Computed values

crystal; case; functional; on-site IFC of Be (softest axis) [eV/Å²]; Be self-force constant in the principal direction of intermediate stiffness [eV/Å²]; on-site IFC of Be (stiffest axis) [eV/Å²]
3C-CSi; beryllium replacing silicon, defect charge -1, spin magnetic moment 1 μB; r²SCAN; 6.2; 12.3; 12.3